Computed values

- ilmenite-type ZnTiO3 (R-3), Sb substituting for Ti, 1 in 8: r²SCAN total magnetic moment per cell 1 μ_B, maximum spin magnetic moment on a single atom 0.157 μ_B
- Ga2SSe (R3m), Cl-for-S substitution (site 1 of 2), 1 in 8: LDA (remark: doubtful: the moment doesn't fit the electron count, so bands are partly filled on this k-mesh) total magnetic moment per cell 0.630 μ_B, maximum spin magnetic moment on a single atom 0.127 μ_B
- C4Si3Ti (P3m1), neutral Ti self-interstitial, 32-atom cell: GGA-PBEsol (remark: doubtful) total magnetic moment per cell 0.177 μ_B, maximum spin magnetic moment on a single atom 0.036 μ_B
- HfSSe (P-3m1), neutral S monovacancy, 24-atom cell: PBE+D3(BJ) (remark: doubtful: the moment doesn't fit the electron count, so bands are partly filled on this k-mesh) total magnetic moment per cell 1.627 μ_B, maximum spin magnetic moment on a single atom 0.228 μ_B